tetragonal SnMnLi2Se4 (space group I-4) by PBEsol+DMFT → theoretical band gap 2.0 eV; vs experimental value: SnMnLi2Se4 (orthorhombic): band gap = 2.03 eV
cubic CuPd2Ge (space group Fm-3m) by r2SCAN → density of states within about 0.2 eV of the Fermi level 0.414 states/eV per atom, mean Fermi velocity 8.023 10⁵ m/s
rhombohedral Al7As4Sb3 (space group R3) by PBEsol0 → volume 25 Å³ per atom
orthorhombic Pd3Ba2O5 (space group Cmmm) by HSE06 (remark: doubtful) → theoretical smallest direct gap 1.201 eV
delta-Ni3Nb, +1.5% [010]/[100] shear strain by r2SCAN+rVV10+SOC → density of states within about 0.2 eV of the Fermi level 0.619 states/eV per atom
trigonal Al5InSbAs5 (space group P3m1), pressurized to 4 GPa by PBEsol → theoretical smallest direct gap 0.599 eV
trigonal Ti3Si5C8 (space group P3m1) by MACE-MPA-0 (machine-learned potential) → elastic constant C44 73.79 GPa, Poisson's ratio (Hill average) 0.295, longitudinal speed of sound in a polycrystal 9.200 km/s, transverse speed of sound in a polycrystal 4.961 km/s, elastic Debye temperature 730.5 K
C6H14F2N2O10Sn2 (space group P-1) by sX-LDA → theoretical smallest direct gap 3.772 eV
tetragonal AgLa5S8 (space group I-4), +0.8% (100) biaxial strain by HSE06 → theoretical band gap 2.5 eV
Nb2TaMoSe8 (space group Pmm2) by LDA (remark: doubtful: it includes the strain energy of another functional's geometry) → formation energy -0.8 eV per atom
rhombohedral Sn2TiTe6 (space group R-3) by PBEsol+DMFT → largest lasting moment of a d shell in the paramagnet 0.157 μB, largest instantaneous moment of a d shell 1.552 μB, mass enhancement of the quasiparticles 1.046
tetragonal Ga2CuPdCa (space group I-4m2) by PET-OMAD-S (machine-learned potential) → elastic constant C44 26.47 GPa, Poisson's ratio (Hill average) 0.380, longitudinal speed of sound in a polycrystal 3.970 km/s, transverse speed of sound in a polycrystal 1.744 km/s, elastic Debye temperature 224.1 K
rhombohedral In2Cu2Pd (space group R-3m) by HSE03 → volume 16 Å³ per atom
hexagonal ZnAgSr (space group P-62m) by PET-MAD-S 1.6 (machine-learned potential) → formation energy -0.2 eV per atom
tetragonal Ba2Ca2AsBiS (space group I4mm) by MACE-MPA-0+D3(BJ) (machine-learned potential) (remark: without LO-TO splitting) → highest zone-center phonon 370 cm⁻¹
AgCoCl3 (space group Cmc21) by rev-vdW-DF2 → magnetic moment 0.6 μB per atom